Relaxed structures from a DFT study of O on S's site at the Zn core of the 30° Shockley partial in ZnS (F-43m)

They can include metastable forms and reference structures, such as a clean host or a free molecule. Learned potentials proposed many of the starting structures, and made any amorphous part.

The defect in the dipole's cell (OS287Zn288, charge -1, net moment 1 μB), relaxed in r2SCAN:
576
Lattice="20.4859 -18.6917 0.9476 19.2474 18.6917 -1.1336 0 0 15.2456" pbc="T T T"
Zn 12.666 9.685 -0.462
Zn 25.909 9.755 -0.525
S 12.69 12.042 -0.46
S 25.9 12.066 -0.485
S 21.56 5.832 -0.367
Zn 17.113 6.578 -0.366
Zn 23.744 6.629 -0.42
S 17.102 8.921 -0.398
S 23.717 8.952 -0.44
Zn 19.304 9.707 -0.393
S 19.316 12.044 -0.371
Zn 14.907 12.804 -0.385
Zn 21.521 12.842 -0.4
Zn 21.634 3.503 -0.285
Zn 28.268 3.547 -0.262
S 21.551 15.173 -0.333
Zn 17.173 15.937 -0.294
Zn 19.613 0.386 -0.104
Zn 12.995 0.328 -0.026
Zn 17.562 -2.728 0.087
Zn 24.203 -2.729 0.102
S 15.393 -3.52 0.166
S 28.745 -3.43 0.199
Zn 28.738 -5.804 0.3
S 13.266 -6.66 0.362
Zn 11.037 -2.733 0.391
Zn 8.858 -5.842 0.559
S 8.841 -3.544 0.642
S 35.438 -3.543 0.634
Zn 30.955 -2.657 0.563
Zn 4.517 -2.711 0.747
S 37.766 -0.413 0.766
Zn 35.594 0.381 0.815
S 4.58 -0.377 0.853
S 31.043 -0.289 0.863
Zn 2.419 0.409 0.921
Zn 9.138 0.307 0.963
S 35.723 2.71 1.003
Zn 4.83 3.516 1.097
S 9.326 2.676 1.22
Zn 31.169 3.514 1.181
S 31.396 5.83 1.205
Zn 7.121 6.597 1.251
O 29.238 2.918 1.375
S 11.562 5.763 1.411
Zn 27.033 6.685 1.357
S 27.015 8.987 1.372
Zn 24.816 12.862 1.434
Zn 11.576 3.374 1.46
S 18.246 5.822 1.546
S 24.86 5.85 1.477
Zn 13.767 6.547 1.491
Zn 20.439 6.605 1.538
S 13.777 8.907 1.45
S 20.416 8.938 1.512
Zn 15.984 9.683 1.504
Zn 22.613 9.734 1.472
S 16.007 12.03 1.521
S 22.613 12.06 1.499
Zn 18.217 12.817 1.538
S 16.127 2.708 1.603
S 22.752 2.72 1.629
Zn 18.313 3.485 1.627
Zn 24.916 3.525 1.567
S 18.259 15.156 1.606
Zn 20.473 15.959 1.583
S 27.307 -0.334 1.733
S 20.731 -0.399 1.815
Zn 16.318 0.374 1.812
Zn 22.899 0.393 1.788
S 14.171 -0.412 1.884
Zn 29.251 0.958 1.855
S 23.078 -15.945 2.032
S 18.689 -3.51 2
S 25.369 -3.469 2.023
Zn 20.872 -2.73 1.976
Zn 18.683 -15.178 2.072
S 18.755 -12.845 2.136
S 25.373 -12.828 2.118
Zn 20.963 -12.055 2.105
S 20.986 -9.717 2.121
Zn 23.193 -8.938 2.124
S 16.552 -6.631 2.149
S 23.192 -6.594 2.084
Zn 18.74 -5.839 2.088
Zn 25.398 -5.82 2.119
Zn 14.263 -2.73 2.068
Zn 27.575 -2.672 2.055
Zn 14.36 -12.088 2.227
S 27.623 -9.732 2.188
Zn 16.567 -8.955 2.171
S 29.849 -6.602 2.22
S 14.376 -9.766 2.258
Zn 29.837 -8.97 2.277
Zn 12.161 -5.872 2.274
S 12.128 -3.584 2.26
Zn 9.972 -8.938 2.401
S 9.956 -6.635 2.448
Zn 32.069 -5.855 2.379
S 32.104 -3.496 2.436
Zn 34.343 -2.76 2.542
S 5.581 -3.511 2.64
Zn 7.796 -2.697 2.568
S 7.834 -0.389 2.749
S 34.483 -0.419 2.705
Zn 38.87 0.391 2.682
S 1.311 -0.392 2.819
Zn 5.704 0.405 2.764
Zn 32.32 0.376 2.762
Zn 34.609 3.504 2.896
S 5.928 2.746 3.004
S 32.392 2.716 2.996
Zn 8.201 3.437 3.111
Zn 28.278 3.571 3.076
Zn 30.343 6.676 3.115
S 8.22 5.81 3.164
S 28.159 5.879 3.217
S 10.454 8.922 3.248
Zn 10.446 6.549 3.299
Zn 12.666 9.687 3.346
Zn 25.91 9.755 3.292
S 12.686 12.044 3.343
S 25.9 12.067 3.33
S 12.768 2.669 3.409
S 26.095 2.743 3.422
S 14.913 5.804 3.409
S 21.561 5.833 3.445
Zn 17.113 6.579 3.446
Zn 23.746 6.631 3.383
S 17.102 8.922 3.414
S 23.718 8.953 3.372
Zn 19.304 9.708 3.419
S 19.315 12.044 3.441
Zn 14.905 12.804 3.426
Zn 21.521 12.842 3.413
S 19.453 2.717 3.547
Zn 14.959 3.454 3.487
Zn 21.632 3.504 3.527
S 21.551 15.173 3.48
Zn 17.171 15.939 3.518
Zn 26.161 0.412 3.634
S 10.934 -0.541 3.701
S 17.45 -0.399 3.733
S 24.013 -0.395 3.71
Zn 19.615 0.388 3.709
Zn 12.994 0.328 3.785
Zn 21.986 -15.169 3.941
S 22.012 -3.499 3.892
Zn 17.563 -2.726 3.898
Zn 24.207 -2.726 3.909
S 19.768 -15.964 3.968
S 22.058 -12.829 4.007
Zn 17.661 -12.064 4.046
Zn 24.277 -12.054 4.023
S 24.304 -9.706 4.032
Zn 19.876 -8.945 4.027
S 19.864 -6.612 3.995
S 26.53 -6.584 4.034
Zn 22.061 -5.835 3.983
S 15.394 -3.518 3.977
S 28.762 -3.423 3.997
S 15.459 -12.863 4.117
S 17.678 -9.734 4.07
Zn 26.52 -8.943 4.084
Zn 15.442 -5.835 4.056
Zn 28.739 -5.798 4.103
Zn 13.288 -8.962 4.171
S 13.268 -6.657 4.171
Zn 11.037 -2.733 4.202
S 11.081 -9.714 4.293
Zn 8.858 -5.841 4.371
S 35.436 -3.543 4.446
Zn 31.005 -2.753 4.359
S 8.841 -3.544 4.454
Zn 29.253 0.687 4.522
Zn 4.517 -2.711 4.559
S 37.763 -0.41 4.58
Zn 35.587 0.38 4.628
S 4.58 -0.377 4.665
S 31.251 -0.427 4.688
Zn 2.418 0.408 4.732
Zn 9.137 0.307 4.775
S 35.707 2.713 4.791
Zn 4.829 3.516 4.908
S 9.326 2.676 5.032
Zn 31.451 3.593 4.952
S 31.452 5.9 5.007
S 29.254 2.905 5.117
Zn 7.12 6.596 5.062
Zn 27.051 6.644 5.145
S 11.562 5.763 5.223
S 27.023 8.96 5.176
Zn 24.816 12.862 5.247
Zn 11.576 3.374 5.272
Zn 24.953 3.527 5.317
S 24.869 5.847 5.279
Zn 13.767 6.547 5.302
Zn 20.441 6.605 5.35
S 13.775 8.907 5.261
S 20.416 8.938 5.324
Zn 15.984 9.683 5.316
Zn 22.614 9.732 5.285
S 16.005 12.03 5.332
S 22.613 12.059 5.312
S 16.127 2.709 5.415
S 22.776 2.726 5.429
Zn 18.313 3.486 5.44
S 18.248 5.823 5.359
Zn 18.216 12.817 5.35
S 18.258 15.156 5.417
Zn 20.472 15.959 5.395
S 27.399 -0.335 5.54
S 20.739 -0.393 5.629
Zn 16.318 0.375 5.624
Zn 22.906 0.4 5.602
S 14.171 -0.411 5.695
S 23.077 -15.945 5.843
S 18.695 -3.502 5.811
S 25.376 -3.472 5.829
Zn 20.879 -2.724 5.785
Zn 27.58 -2.67 5.847
Zn 18.673 -15.179 5.873
S 18.754 -12.846 5.944
S 25.372 -12.828 5.929
Zn 20.962 -12.055 5.915
S 20.987 -9.716 5.931
Zn 23.194 -8.937 5.934
S 23.194 -6.594 5.895
Zn 18.748 -5.83 5.898
Zn 25.4 -5.822 5.927
Zn 14.263 -2.73 5.878
Zn 14.405 -12.042 6.036
S 27.621 -9.733 5.998
Zn 16.586 -8.937 5.982
S 16.561 -6.616 5.96
S 29.847 -6.605 6.028
S 14.396 -9.731 6.068
Zn 29.835 -8.974 6.086
Zn 12.161 -5.872 6.084
S 12.128 -3.584 6.071
Zn 9.972 -8.94 6.212
Zn 32.074 -5.884 6.201
S 9.956 -6.637 6.259
S 32.117 -3.533 6.272
Zn 34.347 -2.766 6.359
Zn 7.796 -2.697 6.38
S 5.581 -3.511 6.452
S 34.493 -0.423 6.537
Zn 38.87 0.392 6.493
S 1.311 -0.392 6.63
S 7.834 -0.389 6.561
Zn 5.703 0.404 6.576
Zn 32.344 0.422 6.585
Zn 34.683 3.517 6.727
S 5.926 2.746 6.815
S 32.478 2.735 6.842
Zn 8.199 3.437 6.922
Zn 30.353 6.672 6.924
Zn 28.149 3.62 7.047
S 8.218 5.809 6.976
S 28.151 5.917 7.066
Zn 10.445 6.548 7.111
S 10.452 8.92 7.059
Zn 25.919 9.742 7.095
S 25.903 12.057 7.138
S 12.769 2.67 7.221
S 14.913 5.806 7.221
Zn 23.756 6.623 7.192
S 17.102 8.923 7.226
S 23.724 8.947 7.181
Zn 12.666 9.677 7.162
Zn 19.305 9.707 7.232
S 12.69 12.033 7.166
Zn 14.906 12.8 7.24
Zn 21.521 12.841 7.225
S 26.026 2.746 7.259
Zn 14.96 3.455 7.3
Zn 21.644 3.503 7.328
S 21.568 5.832 7.255
Zn 17.114 6.58 7.258
S 19.314 12.044 7.253
S 21.55 15.172 7.292
Zn 17.174 15.936 7.332
Zn 26.201 0.433 7.401
S 19.462 2.719 7.355
S 10.934 -0.541 7.512
S 17.451 -0.396 7.544
S 24.05 -0.393 7.511
Zn 19.616 0.39 7.519
Zn 12.994 0.329 7.596
S 22.018 -3.495 7.702
Zn 17.565 -2.723 7.708
Zn 24.214 -2.728 7.711
S 19.762 -15.962 7.774
Zn 21.983 -15.17 7.75
S 22.057 -12.83 7.817
Zn 24.276 -12.056 7.833
S 24.303 -9.708 7.843
Zn 19.884 -8.939 7.838
S 19.869 -6.607 7.806
S 26.527 -6.589 7.846
Zn 22.065 -5.832 7.793
S 15.396 -3.514 7.788
S 28.751 -3.432 7.809
S 15.48 -12.851 7.931
Zn 17.678 -12.054 7.86
S 17.686 -9.726 7.883
Zn 26.519 -8.948 7.895
Zn 15.443 -5.831 7.868
Zn 28.738 -5.81 7.913
Zn 13.29 -8.956 7.983
S 13.269 -6.652 7.983
Zn 11.037 -2.733 8.013
S 11.084 -9.713 8.105
Zn 8.859 -5.843 8.182
Zn 30.987 -2.771 8.167
S 8.841 -3.545 8.265
S 35.439 -3.547 8.263
Zn 4.516 -2.713 8.372
S 37.773 -0.414 8.396
Zn 35.603 0.381 8.448
S 4.579 -0.378 8.477
S 31.196 -0.407 8.476
Zn 2.417 0.408 8.545
Zn 9.137 0.307 8.586
S 35.739 2.712 8.628
Zn 4.826 3.515 8.719
S 9.325 2.676 8.843
Zn 31.459 3.593 8.761
S 31.447 5.892 8.821
Zn 29.256 0.625 8.899
Zn 7.119 6.594 8.873
S 29.248 2.87 8.991
S 11.561 5.763 9.034
Zn 27.04 6.668 8.988
S 27.021 8.976 9
Zn 11.575 3.374 9.083
S 24.866 5.848 9.102
Zn 13.767 6.547 9.115
S 13.775 8.907 9.078
S 20.42 8.935 9.134
Zn 15.983 9.683 9.129
Zn 22.619 9.728 9.094
S 16.005 12.03 9.147
S 22.615 12.055 9.122
Zn 24.82 12.855 9.057
S 16.133 2.711 9.226
S 22.756 2.719 9.25
Zn 24.917 3.53 9.167
S 18.251 5.823 9.169
Zn 20.446 6.602 9.16
Zn 18.215 12.816 9.163
S 18.257 15.155 9.233
Zn 20.471 15.959 9.208
Zn 18.322 3.486 9.251
S 20.745 -0.395 9.434
S 27.318 -0.387 9.385
Zn 16.318 0.376 9.434
Zn 22.915 0.393 9.399
S 14.171 -0.41 9.506
S 18.694 -3.503 9.621
S 25.361 -3.486 9.643
Zn 20.878 -2.726 9.595
S 23.073 -15.945 9.654
Zn 18.697 -15.176 9.695
S 25.371 -12.829 9.741
Zn 20.968 -12.054 9.728
S 20.988 -9.716 9.744
Zn 23.194 -8.941 9.746
S 23.189 -6.599 9.707
Zn 18.748 -5.831 9.709
Zn 25.395 -5.837 9.74
Zn 14.264 -2.728 9.69
Zn 27.573 -2.741 9.68
S 18.761 -12.843 9.76
Zn 14.408 -12.045 9.846
S 27.62 -9.735 9.81
Zn 16.585 -8.937 9.793
S 16.56 -6.616 9.771
S 29.846 -6.606 9.841
S 14.394 -9.734 9.879
Zn 29.835 -8.976 9.898
Zn 12.161 -5.87 9.896
S 12.128 -3.582 9.883
Zn 9.976 -8.939 10.024
Zn 32.071 -5.88 10.014
S 9.957 -6.636 10.071
S 32.108 -3.522 10.083
Zn 34.345 -2.77 10.171
Zn 7.796 -2.698 10.191
S 5.582 -3.517 10.262
S 34.48 -0.423 10.344
Zn 38.871 0.392 10.312
S 1.311 -0.392 10.445
S 7.834 -0.391 10.372
Zn 5.704 0.405 10.387
Zn 32.342 0.423 10.404
Zn 34.681 3.517 10.546
S 5.927 2.746 10.625
S 32.469 2.735 10.661
Zn 8.2 3.438 10.733
Zn 30.354 6.668 10.745
S 8.219 5.81 10.787
S 28.153 5.903 10.892
Zn 10.445 6.549 10.922
S 10.452 8.923 10.872
Zn 25.917 9.743 10.922
S 12.769 2.669 11.031
Zn 28.146 3.611 10.956
S 14.913 5.804 11.032
Zn 23.754 6.624 11.015
S 17.103 8.921 11.036
S 23.723 8.947 10.997
Zn 12.664 9.686 10.976
Zn 19.306 9.706 11.04
S 12.684 12.045 10.984
S 25.903 12.057 10.954
Zn 21.522 12.84 11.034
S 26.023 2.737 11.09
Zn 14.96 3.453 11.109
S 21.568 5.83 11.07
Zn 17.114 6.578 11.068
S 19.316 12.042 11.062
Zn 14.904 12.803 11.053
S 21.552 15.171 11.101
Zn 17.168 15.939 11.144
S 19.464 2.718 11.171
Zn 21.647 3.501 11.158
S 10.934 -0.542 11.325
S 24.023 -0.403 11.327
Zn 19.618 0.388 11.326
Zn 26.162 0.427 11.271
S 17.452 -0.397 11.353
Zn 12.994 0.328 11.408
S 22.008 -3.501 11.514
Zn 17.564 -2.725 11.52
Zn 24.204 -2.738 11.53
S 19.766 -15.963 11.6
Zn 21.985 -15.17 11.568
S 22.058 -12.83 11.632
Zn 24.276 -12.057 11.647
S 19.864 -6.61 11.618
Zn 22.061 -5.837 11.606
S 15.395 -3.516 11.6
S 28.749 -3.442 11.634
S 15.475 -12.852 11.744
Zn 17.675 -12.056 11.672
S 17.683 -9.728 11.694
S 24.302 -9.71 11.657
Zn 26.519 -8.951 11.708
Zn 19.881 -8.942 11.651
S 26.525 -6.592 11.659
Zn 15.442 -5.833 11.68
Zn 28.737 -5.82 11.731
Zn 13.288 -8.958 11.795
S 13.268 -6.654 11.794
Zn 11.037 -2.733 11.825
S 11.083 -9.718 11.917
Zn 8.859 -5.844 11.994
Zn 30.986 -2.765 11.988
S 8.841 -3.546 12.076
S 35.432 -3.542 12.079
Zn 4.518 -2.713 12.18
S 37.756 -0.41 12.208
S 4.582 -0.378 12.288
S 31.179 -0.402 12.287
Zn 35.581 0.384 12.267
Zn 9.137 0.307 12.397
Zn 2.421 0.408 12.356
S 35.712 2.714 12.458
Zn 4.831 3.516 12.532
Zn 31.453 3.58 12.595
S 31.441 5.885 12.638
S 9.326 2.676 12.654
Zn 7.121 6.596 12.686
Zn 29.254 0.618 12.815
S 11.562 5.764 12.845
Zn 27.051 6.639 12.828
S 27.023 8.955 12.818
S 29.247 2.862 12.895
Zn 11.576 3.375 12.894
S 24.868 5.845 12.922
Zn 13.767 6.547 12.925
S 13.776 8.907 12.886
S 20.416 8.937 12.945
Zn 15.985 9.682 12.939
Zn 22.613 9.732 12.905
S 22.613 12.058 12.933
Zn 24.816 12.863 12.866
S 16.128 2.708 13.036
Zn 24.957 3.529 13.025
S 18.247 5.821 12.98
Zn 20.44 6.604 12.971
S 16.008 12.029 12.955
Zn 18.217 12.816 12.972
S 18.26 15.155 13.039
Zn 20.474 15.959 13.017
S 22.781 2.723 13.074
Zn 18.314 3.484 13.061
S 20.734 -0.396 13.246
S 27.299 -0.395 13.204
Zn 16.318 0.373 13.245
Zn 22.899 0.396 13.219
S 14.171 -0.412 13.317
S 18.691 -3.505 13.433
Zn 20.875 -2.727 13.409
S 23.079 -15.945 13.467
Zn 18.678 -15.179 13.514
Zn 20.962 -12.057 13.541
S 23.185 -6.602 13.519
Zn 18.745 -5.833 13.522
S 25.352 -3.49 13.457
Zn 14.263 -2.731 13.502
Zn 27.561 -2.744 13.503
S 18.753 -12.846 13.574
S 25.373 -12.828 13.553
S 20.984 -9.72 13.557
S 27.622 -9.733 13.623
Zn 16.582 -8.941 13.605
Zn 23.191 -8.944 13.559
S 16.557 -6.62 13.583
Zn 25.391 -5.84 13.554
Zn 14.398 -12.049 13.659
S 14.391 -9.738 13.691
Zn 29.837 -8.973 13.712
S 29.846 -6.603 13.658
Zn 12.16 -5.874 13.709
S 12.127 -3.586 13.695
Zn 9.972 -8.945 13.838
Zn 32.065 -5.857 13.833
S 9.956 -6.641 13.883
S 32.09 -3.496 13.915
Zn 34.331 -2.761 13.986
Zn 7.796 -2.697 14.002
S 5.581 -3.511 14.073
Zn 38.873 0.392 14.117
S 7.835 -0.389 14.184
S 34.451 -0.415 14.158
Zn 5.705 0.405 14.199
S 1.313 -0.393 14.252
Zn 32.305 0.429 14.266
S 5.928 2.746 14.438
Zn 34.624 3.512 14.378
S 32.404 2.742 14.523
Zn 8.201 3.438 14.545
S 8.22 5.81 14.599
Zn 30.339 6.665 14.564
S 28.161 5.855 14.728
Zn 10.446 6.549 14.734
S 10.454 8.922 14.683
S 12.768 2.669 14.843
S 14.912 5.804 14.842
S 26.088 2.744 14.938
Zn 14.959 3.453 14.921
S 19.455 2.716 14.979
S 10.934 -0.542 15.135
S 24.011 -0.397 15.136
Zn 26.154 0.431 15.094
S 17.448 -0.4 15.166
S 22.008 -3.501 15.327
S 19.769 -15.964 15.406
Zn 21.987 -15.17 15.377
S 22.058 -12.83 15.442
S 19.862 -6.612 15.43
Zn 22.059 -5.837 15.419
Zn 17.662 -12.061 15.486
Zn 24.277 -12.055 15.458
S 17.677 -9.733 15.507
S 24.303 -9.708 15.468
Zn 19.876 -8.945 15.463
Zn 26.52 -8.946 15.52
S 26.527 -6.587 15.472
Zn 15.44 -5.837 15.492
S 15.46 -12.858 15.558
Zn 13.285 -8.965 15.608
S 11.079 -9.723 15.73
